First-principles data

rev-vdW-DF2 run on CH2CHCH2-precovered Ir(111) (1.9 CH2CHCH2 per nm²) with adsorbed NH2, 1.03 nm² cell finished: shortest N–Ir bond length between adsorbate and surface = 2.10 Å, N–H bond distance in the adsorbate = 1.02 Å
RPBE//rev-vdW-DF2 run on reaction SiN(C(CH3)(NCH(CH3)2))(CH(CH3)2)* → iPr-amd* + Si* on Co/Si-terminated CoSi2(110), iPr-amd: N,N'-diisopropylacetamidinate (remark: not checked against measurements) finished: reaction energy relative to isolated adsorbed species, without coadsorbate interactions = 0.54 eV
r2SCAN meta-GGA run on amorphous phase of In-Ga-Zn-O with 3:2:1 cation stoichiometry, O atom (bonded to 1 Ga and 2 Zn; 2.84 Å from the defect) at interstitial H (charge -1; as H on metal; nearest metals Ga at 1.6 Å, Zn at 1.8 Å, Ga at 2.9 Å, Ga at 3.2 Å and In at 3.4 Å) (remark: such values missed their lab check; a learned potential made the glass; usually not the lowest form at this charge) finished: C_Q(¹⁷O) = 4.98 MHz, electric field gradient asymmetry parameter = 0.73
DFT-LDA run on top-layer SnSSe (S-Sn-Se from the bottom) over bottom-layer GaSe, AbbA CbA stacking, sites lettered from the bottom, anions in capitals, strained to a common lattice (remark: not checked against measurements) finished: valence band edge referenced to the upper vacuum level = -5.700 eV, conduction-band minimum (CBM) measured from the upper-surface vacuum level = -5.283 eV
DFT-LDA run on h-BN-like ZnO with 8.33% Be substitution on the cation sublattice, layers constrained to be planar, clamped to the wurtzite phase's (0001) plane at -3% biaxial strain, one quasi-random Zn44Be4O48 cell (remark: the same calculation in HSE06 missed its lab check) finished: calculated energy gap (counting any defect levels) = 0.94 eV
HSE06 on r²SCAN geometries run on gallium zinc oxide (amorphous, 5 Ga per 1 Zn), Ga atom (bonded to 4 O at 1.79 to 1.91 Å), defect-free, quenched sample 6 (remark: such values missed their lab check; a learned potential made the glass) finished: gallium-71 quadrupolar coupling C_Q = 15.0 MHz
r²SCAN ΔSCF on r²SCAN+rVV10 geometries run on hydroxylated monoclinic HfO2 (001) facet with 7.6 μ-OH groups per nm², surface Hf atom (bonded to 6 O, and to Br of the adsorbate; 1.1 Å below the adsorbate-free surface's top heavy atom) beside reacted HBr (split into Br (on Hf) and H (on O)), coverage 0.95 per nm² (remark: its lab check passed, but had no case like this; its calibration, in a metal, may not carry over; other products may be lower; less sure for a transition metal in a compound) finished: EB(Hf 4f7/2) (adsorbate-free surface E_vac = 0, calibrated to one experimental line) = 21.72 eV
r²SCAN+rVV10 run on polar orthorhombic HfO2 (space group 29) with cation-site Tm at 6.25% and compensating O vacancies on 1.56% of the O sublattice, stress-free, one quasi-random Hf30Tm2O63 cell finished: one third of the trace of the static dielectric tensor at fixed strain = 20.8, static dielectric tensor component ε11 at fixed strain, with 1 along the long axis a = 18.5, εb at fixed strain (static) = 22.2, static dielectric constant along the polar c axis at fixed strain = 21.8
GGA-PBEsol run on (0001)-oriented α-Al2O3 with a hydroxylated surface (15.3 bridging OH sites/nm²), band of the Al-O stretch of OH bonded to two Al (2 modes per cell) at the reacting site after the step O-H* + Si(nPr)Cl3 → O-Si(nPr)Cl2* + HCl, 1.4 nm² cell (remark: not checked against measurements; the product may have lower forms; less sure, as it couples to atoms that were held) finished: infrared band strength per cell for out-of-plane polarisation = 10 km/mol
r2SCAN meta-GGA run on amorphous phase of In-Ga-Zn-O with 4:1:1 cation stoichiometry, O atom (bonded to 2 In and 1 Ga; 3.14 Å from the defect) at interstitial H (charge -1; as H on metal; nearest metals In at 1.8 Å, In at 2.1 Å, Zn at 3.0 Å, In at 3.1 Å and In at 3.4 Å) (remark: such values missed their lab check; a learned potential made the glass; usually not the lowest form at this charge) finished: C_Q(¹⁷O) = 3.54 MHz, electric field gradient asymmetry parameter = 0.56
ωB97X-D3(BJ) run on gaseous SiF2(CH3)(N(CH3)2) finished: net dipole moment = 2.66 D
rev-vdW-DF2 run on elementary step Mo((CH3)3CN)2Cl2* → Mo((CH3)3CN)2Cl* + Cl* on an Si-precovered (11.4 nm⁻²) Mo(110) slab, 1.75 nm² cell (remark: this method missed its lab check on clean surfaces' barriers; the surface itself rearranges) finished: apparent activation barrier, referenced to the gas-phase reactant = -2.23 eV
r2SCAN meta-GGA run on IrO2 (P42/mnm), interstitial Cr (Cr_i) diffusion (remark: not checked against measurements) finished: diffusion barrier along [001] = 0.27 eV, barrier to long-range 3D migration = 2.04 eV, highest saddle-point energy along the Cr diffusion path relative to bulk Cr = 0.79 eV
rev-vdW-DF2 with spin-orbit coupling run on H-MoTe2 monolayer on polar monolayer Ga2Te3 with the α-In2Se3 structure, 2×2 on √3×√3 cells, rotated by 30°, the polar layer strained to fit, the polar layer's dipole towards H-MoTe2, which lies on its fourfold side (remark: not checked against measurements; rough, as the gap is nearly or fully closed) finished: valence band offset (H-MoTe2's edge minus the polar layer's) = -0.603 eV, valence band edge of H-MoTe2 relative to the vacuum below the polar layer = -5.631 eV, conduction band offset (H-MoTe2's edge minus the polar layer's) = 0.437 eV, conduction band edge of H-MoTe2 relative to the vacuum below the polar layer = -4.616 eV
RPBE on r²SCAN geometries run on WC (P-6m2), Ti incorporated on the W sublattice (remark: not checked against measurements; may not be converged with the cell's size) finished: Ti impurity formation energy, referenced to bulk Ti and bulk W = 0.16 eV
transition-state theory on RPBE//r²SCAN+rVV10 run on β-Si3N4(0001) with 6.0 NH2 and 6.0 NH per nm², etch step (*N)2(*NH)Ti(NH2) + HF(g) + H2O(g) → (*N)2(*NH)TiF + H2O(g) + NH3(g) (HF replacing NH2, with H2O as the proton's relay; Ti in place of the reacting Si atom), 1.50 nm² cell (remark: r2SCAN+rVV10 missed its lab check on barriers; a higher saddle may lie on the way; a proton is already shared or passed in the adsorbed state) finished: log₁₀ of the surface reaction rate constant k (s⁻¹) from the adsorbed state at 25 °C = 10.9, log₁₀ of the surface reaction rate constant k (s⁻¹) from the adsorbed state at 250 °C = 11.6, log₁₀ of the surface reaction rate constant k (s⁻¹) from the adsorbed state at 600 °C = 12.0